{"formula": "a single Sn adatom at a B step (with a triangular microfacet) of Ag(111)", "xc": "transition-state theory on PBEsol with r²SCAN+rVV10's prefactor", "remark": "the same calculation in r2SCAN+rVV10 missed its lab check on barriers; the adatom is metastable, as it's lower once it enters or rearranges the surface; only a scale, as the barrier is under 3 kT", "adatom jump rate per path on the terrace at 25 °C [s⁻¹]": 2.2e+11, "adatom jump rate per path on the terrace at 100 °C [s⁻¹]": 3.2e+11, "adatom jump rate per path on the terrace at 250 °C [s⁻¹]": 4.7e+11, "adatom jump rate per path on the terrace at 400 °C [s⁻¹]": 5.9e+11}